Calculated properties

## reaction Ru(acac)3* → Ru(acac)2* + acac* on Ru(0001) precovered with 1.3 acac per nm², 1.59 nm² cell, acac: acetylacetonate
harmonic transition-state theory on r2SCAN+rVV10//rev-vdW-DF2 results
remark: the same calculation in rev-vdW-DF2 missed its lab check on clean surfaces' barriers; the barrier may be too high, as the path starts above the reactants' lowest state; any barrier to entering the layer is left out; DFT didn't follow the whole path; may be too fast, as any rise to the separated fragments isn't counted
log10 of the reactive sticking coefficient at 300 °C, neglecting site blocking by the layer: 0.0

## Hf0.5Zr0.5O2 in the tetragonal P42/nmc phase with 6.25% germanium substitution on the cation sublattice, in-plane lattice fixed to the polar phase's (111) plane at 0% biaxial strain, most stable orientation of this phase, one Hf15Zr15Ge2O64 special quasirandom structure
r2SCAN+rVV10 results
remark: not checked against measurements
ε∞ (mean): 4.86

## non-resonant production of the fragment ion pair Co⁺ + SiCl3⁻ by electron impact on gaseous Co(SiCl3)
B2GP-PLYP-D3(BJ)//ωB97X-D3(BJ) results
remark: not checked against measurements
thermochemical threshold Eth(0 K): 7.27 eV

## Ir(111), with a quarter layer of O in fcc hollows (2×2), surface Ir atom (bonded to 9 Ir, and to C of the adsorbate; 1.1 Å below the adsorbate-free surface's top heavy atom) beside reacted CH2 (split into CH (on Ir and O) and H (on Ir)), coverage 0.98 per nm²
r2SCAN on r2SCAN+rVV10 geometries results
remark: other products may be lower
Ir Bader charge (ground state): 0.07 e
Bader charge of Ir with the core hole (hole charge included): -0.10 e

## Re-Al compound Re2Al [I4/mmm], aluminum antisite on the rhenium site
r²SCAN results
defect relaxation volume (96-site supercell): 1.1 Å³
QTAIM charge of the Al antisite atom: 1.71 e

## 4H-SiC [P63mc], vacancy of C next to a vacancy of C, 4H polytype, charge -1, spin 1/2, on the quasi-cubic site of C and the quasi-cubic site of C, about C1 symmetry, nucleus: C with 4 Si at 1.88 to 1.90 Å, 1.88 Å from the atom with the most spin
HSE06 results
smallest-magnitude principal component of the carbon-13 HFC tensor: 14.1 MHz
middle principal component of the carbon-13 HFC tensor (ordered by magnitude): 14.8 MHz
¹³C hyperfine tensor eigenvalue with the largest absolute value: 25.0 MHz
core polarisation term of the ¹³C isotropic HFCC: -2.80 MHz

## gas-phase reaction CH3CH(CH3)NCHCHNH → CH3CHCH3 + NHCHCHN
optB88-vdW//PBE0-D3(BJ) results
remark: not checked against measurements
ΔrH(298 K): 307.9 kJ mol⁻¹

## Cu(110)/wz-AlN(0001)/Cu(110) heterostructure under short-circuit conditions, 8 cation planes thick, fcc Cu strained to fit the film, abrupt single-domain model, at the interface that the polarization points toward
r2SCAN+rVV10 results
remark: not checked against measurements
areal density of Al(film)–Cu(electrode) contacts: 21.6 per nm²
shortest distance from a film aluminum atom to an electrode copper atom: 2.41 Å
average Al(film)–Cu(electrode) bond length: 2.65 Å

## polar orthorhombic (Pca21) HfO2 with Ce on 6.25% of the cation sites, (001) film at -2% biaxial strain, one quasi-random Hf30Ce2O64 cell, uniform polarization reversal with the polar and spacer layers swapping roles
PBEsol results
remark: the same calculation in r2SCAN+rVV10 missed its lab check; real films switch at far lower fields
intrinsic coercive field from max. dE/dP along the path, forward switching: 16.9 MV/cm
Ec,int from the path's maximum slope, backward direction: 16.8 MV/cm

## amorphous InGaZnO4, In atom (bonded to 5 O; 3.82 Å from the defect) at interstitial H (charge -1; as H on metal; nearest metals Zn at 1.6 Å, Ga at 1.9 Å, Zn at 2.7 Å, Zn at 3.0 Å and Zn at 3.6 Å)
LAK on r2SCAN geometries results
remark: such values missed their lab check, which had only other elements; a learned potential made the glass; usually not the lowest form at this charge
nuclear quadrupole interaction constant C_Q(¹¹⁵In): 191 MHz

## SiHCl2(ads) → SiHCl(ads) + Cl(ads) on Si-terminated Mo5Si3(110)
harmonic transition-state theory on rev-vdW-DF2 results
remark: this method missed its lab check on barriers
log10 of the rate constant of the forward reaction in s⁻¹ at 200 °C: 3.8
log10 of the rate constant of the forward reaction in s⁻¹ at 300 °C: 5.4
log10 of the rate constant of the forward reaction in s⁻¹ at 400 °C: 6.5
log10 of the reverse reaction rate per site in s⁻¹ at unit coverages and 300 °C: 3.2

## gaseous GaMe3(AsH3), name: (arsine)trimethylgallium
r2SCAN-D4//ωB97X-D3(BJ) results
remark: not checked against measurements; the ion is at best metastable; a dipole-bound anion wouldn't show in this basis
EA (adiabatic): 0.20 eV

## gaseous Mo(CO)5, name: pentacarbonylmolybdenum
ωB97M-V//ωB97X-D3(BJ) results
remark: not checked against measurements
vertical electron affinity: 1.58 eV
EA (adiabatic): 1.77 eV
vertical photodetachment energy of the anion: 2.02 eV

## the aqueous cleavage of the Si-C bond of Si(OH)3-CH2SiH3 (a cluster model of SiC or SiCO) by water, 2 further explicit waters, in pure water, direct path with no adduct
LC-ωPBE-D3(BJ)/SMD//B3LYP-D4 results
remark: this method missed its lab check; the change with temperature is unreliable
per-bond log10 TST rate (rate in s⁻¹) in water alone at T = 80 °C: -18.5
per-bond log10 TST rate (rate in s⁻¹) in water alone at T = 160 °C: -14.4

## dissociation of Al(N(CH3)2)3Cl* into Al(N(CH3)2)3* and Cl* on Al/Co-terminated CoAl(110)
r2SCAN+rVV10//rev-vdW-DF2 results
remark: the same calculation in rev-vdW-DF2 missed its lab check; the slab's lower magnetic state isn't used
activation energy from the adsorbed reactant: 0.43 eV

## ordered Hf0.5Zr0.5O2 [Cmmm], substitutional zinc on the hafnium site, Δμi = 0 for all elements, relative to the elemental phases
rev-vdW-DF2 with HSE06 band edges results
remark: not checked against measurements
formation energy for EF in the middle of the band gap: 6.84 eV
most stable charge state with the Fermi level at midgap: -2 e

## thermal atomic layer deposition of Mo on Mo(110) using Mo(PF3)6, O2 and NH3, pulsed in that order, doses: 10 Pa for 2 s then 100 Pa for 10 s then 100 Pa for 10 s, with 5 s purges
a mean-field microkinetic model on RPBE//rev-vdW-DF2 (worse than guessing on published processes) results
remark: this model missed its lab check; saturation is unsure, as dense layers rebuild the surface; no growth of Mo, with solid Mo4O11 favoured; that may be false, as this functional puts deposition too far uphill
net areal density of Mo atoms added per cycle at 100 °C: 0.00 atoms/nm²
net areal density of Mo atoms added per cycle at 200 °C: 0.00 atoms/nm²
net areal density of Mo atoms added per cycle at 300 °C: 0.00 atoms/nm²
net areal density of Mo atoms added per cycle at 400 °C: 0.00 atoms/nm²

## isolated neutral Mo–Te atom pair, unrestricted formalism, lowest electronic state obtained
scalar-relativistic r2SCAN results
remark: spin-contaminated, so the true ground state's may differ
number of unpaired electrons (nα − nβ) at r = 0.45 Å: 2
number of unpaired electrons (nα − nβ) at r = 1.5 Å: 0.00
number of unpaired electrons (nα − nβ) at r = 1.6 Å: 0.00
number of unpaired electrons (nα − nβ) at r = 2.4 Å: 4

## C [Fd-3m], sulfur at a substitutional site, most stable configuration of each charge state
r²SCAN results
lowest of the three principal elastic dipole components, charge +1, Fermi level pinned to the VBM (positive = lattice dilation): 18.8 eV
middle eigenvalue of the elastic dipole tensor, charge state +1, EF at the valence band maximum (positive for lattice expansion): 25.4 eV
most positive principal value of the elastic dipole tensor for charge state +1, Fermi level pinned at the VBM (positive for an expansive defect): 25.4 eV

## Co(CH3N(CH2)CH2CH2N(CH3)CH3)Cl2* → CoCl2* + CH3N(CH2)CH2CH2N(CH3)CH3* over the Co/Si-terminated CoSi (100) surface
rev-vdW-DF2 results
remark: this method puts whole depositions too far uphill
reaction energy relative to isolated adsorbed species, without coadsorbate interactions: -0.36 eV

## Σ5 (210)[001] symmetrical tilt grain boundary of CsCl-type RuAl with interstitial hydrogen, areal solute density 0.84 atoms/nm²
LAK + Landauer transport results
remark: the same calculation in r2SCAN missed its lab check on pure metals' clean boundaries; may not be converged
added area-specific resistance vs. the undoped boundary: 0.15 fΩ m²
specific resistance: 2.10 fΩ m²
average electron reflection coefficient: 73.6 %
conductance per area from the Landauer formula: 0.3505 ×10¹⁵ S/m²

## SiH2I2 on the 0.5 ML threefold-O (2×1) precovered W(110) surface, adsorbed as the whole molecule, 0.88 per square nanometre
vdW-DF2 results
remark: not checked against measurements; at best metastable, as a reacted form is lower in r2SCAN+rVV10
Ead (negative values indicate attraction to the surface): -0.56 eV

## Rh ad-cluster of 2 atoms on a freestanding MoS2 sheet one layer thick, lacking one in 16 of its top S atoms, not reacted with the substrate
rev-vdW-DF2 results
remark: the same calculation in r2SCAN+rVV10 missed its lab check; only one of the forms has an atom in the vacancy
energy of the heaped or upright form less the flat-lying form: 3.33 eV

## MgRh6P4 [P-6m2], r2SCAN structure
r2SCAN + spin-orbit coupling + Boltzmann transport with a constant relaxation time results
remark: the same calculation in r2SCAN missed its lab check on Hall coefficients for a constant mean free path; the mean Hall coefficient's sign depends on the scattering that is assumed
low-field ordinary Hall constant at 295 K for a field applied along the a direction (positive if hole-like): -3.75 ×10⁻¹⁰ m³/C
initial slope dρ_H/dB of the ordinary Hall resistivity at 295 K for B ∥ c (negative if electron-like): 1.05 ×10⁻¹⁰ m³/C
orientation-averaged normal Hall coefficient at 295 K (low field, negative for n-type conduction): -2.15 ×10⁻¹⁰ m³/C

## surface reaction TiCpCl3(ads) + AlCl2(ads) → TiCpCl2(ads) + AlCl3(ads) on Al-terminated Al3Ti(110)
optB88-vdW//rev-vdW-DF2 results
remark: the same calculation in rev-vdW-DF2 missed its lab check; the path may rise further; only an estimate, as no saddle converged
activation energy relative to the separately adsorbed reactants: 0.11 eV

## amorphous In-Ga-Zn-O (In:Ga:Zn = 2:1:2), O atom (bonded to 3 In and 1 Zn; 3.04 Å from the defect) at an O vacancy holding one H (charge +1; as H on metal; the missing O was bonded to 2 Ga and 1 Zn; nearest metals Ga at 1.8 Å, Zn at 2.1 Å, Ga at 2.3 Å, Zn at 2.9 Å and In at 3.2 Å)
LAK on r2SCAN geometries results
remark: such values missed their lab check; a learned potential made the glass
¹⁷O C_Q: 3.21 MHz

## Au_2 on clean TiN(100), not reacted with the substrate
r2SCAN+rVV10 results
remark: this method missed its lab check; the program warned about an electronic state
energy of the heaped or upright form less the flat-lying form: 0.81 eV

## alpha-cristobalite SiO2 (101) surface, single silanol coverage 4.9 /nm², reaction O-SiMe2(NMe2)* + NH2 → O-SiMe2(NMeCH2)* + NH3 (hydrogen abstraction by a radical; following O-H* + SiMe2(NMe2)2 → O-SiMe2(NMe2)* + HNMe2; the grafted Si is bonded to one O of the surface), 1.63 nm² supercell
transition-state theory on ωB97M-V//r2SCAN+rVV10 results
remark: not checked against measurements; depends on whether the radical takes a hydrogen bond
log10(rate/s⁻¹) per free site from the gas at 1 Torr, 100 °C: 0.5
log10(rate/s⁻¹) per free site from the gas at 1 Torr, 200 °C: 1.1
log10(rate/s⁻¹) per free site from the gas at 1 Torr, 300 °C: 1.5
log10(rate/s⁻¹) per free site from the gas at 1 Torr, 400 °C: 1.8

## gallium nitride GaN, substitutional silver on the gallium site, total magnetization (μB): 2 for q = 0, 1 for q = -1
r2SCAN + one-dimensional multiphonon theory with HSE06 coupling results
remark: from an extrapolated curve; other routes probably dominate; such values missed their lab check badly, and real capture can be far faster
direct non-radiative multiphonon capture cross-section for electrons at room temperature, defect initially in charge state 0: 1e-22 cm²
hole trapping cross-section at room temperature, direct multiphonon mechanism, trap charge -1 before capture: 1.6e-15 cm²

## W(NtBu)2(NMe2)2 adsorbed on a free monolayer of h-BN, adsorbed as the whole molecule, 0.74 per square nanometre
rev-vdW-DF2//r2SCAN+rVV10 results
remark: not checked against measurements
Ead (negative values indicate attraction to the surface): -0.74 eV

## beta-Si3N4 [P6_3/m], tantalum at an interstitial site, charge +3, spin 1, about S6 symmetry, nucleus: Si with 4 N at 1.71 to 1.80 Å, 3.48 Å from the atom with the most spin, mean of 6 alike
r2SCAN on HSE06 geometries results
remark: the isotropic part lacks core polarization
²⁹Si isotropic hf coupling (Axx + Ayy + Azz)/3: -8.56 MHz
²⁹Si dipolar hyperfine coupling T (A∥ = a_iso + 2T): -0.62 MHz

## amorphous Al2O3 on monolayer WSe2, O atom (bonded to 4 Al at 1.86 to 2.27 Å; 6.1 Å into the amorphous Al2O3 from the interface) in a stack
HSE06 ΔSCF on HSE06+D3(BJ) geometries results
remark: atoms' shifts narrowly missed their lab check; one small model of the interface
core-level shift (CLS) of O 1s from its mean binding energy at interior sites of the amorphous Al2O3: -0.12 eV